Computed values

cubic perovskite rubidium magnesium chloride
functional: r2SCAN+rVV10
mass per unit volume: 2.93 g cm⁻³
energy relative to competing phases: -8 meV atom⁻¹
atomisation energy per atom: 3.61 eV atom⁻¹
experiment: RbMgCl3 (6H, P63/mmc): density = 2.77 g/cm³ (single crystal)

CdHAsTeO6(1 0 0) surface in P21
functional: r2SCAN+rVV10
surface formation energy: 0.53 J/m^2

BiO(AsO4) in C2/c
functional: r2SCAN+rVV10
shear modulus μ: 27 GPa
E-modulus: 71 GPa

FeCo3 in Pm-3m
functional: r2SCAN
elongation of the equilibrium crystal habit: 1
flatness of the crystal's equilibrium form: 1
average surface energy γ_avg of the Wulff particle: 2.61 J/m^2
formation energy at a particle size of 5 nm: 0.207 eV atom⁻¹
Wadell sphericity of the Wulff polyhedron: 0.98